Calculated properties

OFR2 gives Sc2SiGeO7 (Imma, #74) (remark: doubtful: it includes the strain energy of another functional's geometry) an energy of mixing ΔE_mix (reference states: Sc2Si2O7 and Sc2Ge2O7, both in space group Fd-3m) of 2.492 meV atom⁻¹.